Computed values

| formula | space group | case | functional | remark | substitution energy [eV] |
|---|---|---|---|---|---|
| Ga2AlNAs2 | Imm2 | Sn substituting for Ga (next to 4 As), 1 in 10 | PBE+D3 | doubtful: it includes the strain energy of another functional's geometry | 1.04 |
| SnGe2O6 | C2 | Ta substituting for Sn, 1 in 4 | RPBE | doubtful: it includes the strain energy of another functional's geometry | -3.87 |
| SnMoSe4 | P-6m2 | I substituting for Se (next to 3 Mo), 1 in 16 | DFT-LDA | - | 0.50 |
| Al4SSe3 | P3m1 | tin dopant on an aluminum site (site 2 of 4), sublattice concentration 1/16 | r2SCAN+D3(BJ) | - | 1.89 |
| S2W | P6_3/mmc | tellurium dopant on a sulfur site, sublattice concentration 1/16 | PET-OMAD-S+D3(BJ) (machine-learned potential) | - | 1.65 |
| GeIrPd | P4/nmm | cobalt dopant on a palladium site, sublattice concentration 1/8 | MACE-MPA-0 (machine-learned potential) | - | 1.07 |
| tetragonal LaOCl | P4/nmm | N substituting for O, 1 in 8 | SevenNet-l3i5+D3(BJ) (machine-learned potential) | - | 5.20 |
| AlBP2 | P3m1 | scandium dopant on an aluminum site, sublattice concentration 1/9 | GGA-PBE | - | 0.20 |
| SiS2 | P21/c | B substituting for Si, 1 in 12 | vdW-DF-cx | doubtful: it includes the strain energy of another functional's geometry | 1.79 |
| Co4NbTa | F-43m | hafnium dopant on a tantalum site, sublattice concentration 1/4 | GGA-PBEsol | - | -0.40 |
| rutile O2Sn | - | nitrogen dopant on an oxygen site, sublattice concentration 1/16 | GGA-PBEsol | - | 4.55 |
| Al2Ga3InN6 | P-4m2 | zinc dopant on an indium site, sublattice concentration 1/4 | GGA-PBEsol | - | 0.73 |
| BrCN3Y2 | Cmmm | oxygen dopant on a nitrogen site (next to 4 Y), sublattice concentration 1/12 | GGA-PBE | - | -2.60 |
| Ge3N8Si3 | Cc | vanadium dopant on a germanium site (site 2 of 3), sublattice concentration 1/6 | PET-OMat-S (machine-learned potential) | - | -0.80 |
| CIn2O | P3m1 | chlorine dopant on an oxygen site, sublattice concentration 1/9 | r²SCAN | - | 2.19 |
| Mo2S3Se5W2 | P3m1 | bismuth dopant on a tungsten site (next to 6 Se), sublattice concentration 1/6 | DFT-LDA | doubtful: it includes the strain energy of another functional's geometry | 5.37 |